| Crystal | System | Method | Remark | Ionic contribution to the polarization based on formal charges [μC/cm²] |
|---|---|---|---|---|
| Hf-doped SrTiO$_3$ perovskite (1 Hf replacing Ti per 4 f.u.) | (111) film clamped to the lattice of SrRuO3, space group P1, pseudocubic axes a ≤ b ≤ c | DFT-LDA | not checked against measurements; for one orientation of the dopants; the cell is polar, so this may be a frozen ferroelectric's response; omits the quantum motion that keeps real SrTiO3 non-polar; includes local shifts around the defects | 6.8 |